Computed values

Ag2SbAlTe4 (space group C2) by DFT (r2SCAN) -> formation energy per atom -0.18 eV atom⁻¹
FeCo₂Ni₉ (space group P4/mmm), at 8 GPa by hybrid DFT (HSE06) (remark: doubtful: the cells may be in different spin or electronic states, so their differences needn't come from the stated change) -> net magnetic moment μ 1.16 μ_B/atom
BaSeP₂O₈ (space group C2/m) by DFT (r2SCAN) -> volume per atom 13.8 A^3/atom
Ti₄PtNiAl₆ (space group Imm2) by DFT (r2SCAN) -> volume per atom 15.0 A^3/atom
Pb4V3O10 (space group I4/mmm) by DFT (r2SCAN) -> ρ_calc 8.925 g/cm3, average nearest-neighbor distance ⟨dNN⟩ 2.104 angstrom, lattice parameter a 3.862 angstrom, cell parameter along the c axis 28.49 angstrom, avg. 1NN shell distance (Pb site) 2.724 angstrom
hcp Ta (space group P6₃/mmc) by DFT (LDA) (remark: without LO-TO splitting) -> highest-frequency Γ mode without LO–TO splitting 193 1/cm
B4P3Bi (space group I-42m) by PET-OMAD-S (machine-learned potential) -> modulus of rigidity (Hill average) 106.4 GPa, modulus of elasticity (Hill average) 254.8 GPa, elastic tensor component C11 251.7 GPa, elastic tensor component C12 79.33 GPa, elastic tensor component C13 86.89 GPa, elastic tensor component C33 252.0 GPa
Cs2K3AuO2Te (space group P-4m2) by SevenNet-0 (machine-learned potential) -> formation energy per atom -1.06 eV atom⁻¹